First-principles data

Compound; Symmetry; Method; Result
TlCeCr2O8; C2/m; r2SCAN+U; "distance to the next valence band of its spin 2.48 eV; distance to the valence top of the other spin 2.48 eV"
La4YP5; I4/m; r2SCAN+rVV10; "states at the Fermi level per eV per atom of its element (La 5d) 0.015; states at the Fermi level per eV per atom of its element (La 4f) 0.007; states at the Fermi level per eV per atom of its element (Y 4d) 0.011; states at the Fermi level per eV per atom of its element (P 3p) 0.032"
Cs7Fe4S8; Cc; HSE; calculated least direct gap 2.25 eV
Sc6ZnGa5; Cmmm; r²SCAN; resistivity times mean free path along worst axis 25.3 ×10⁻¹⁶ Ω m²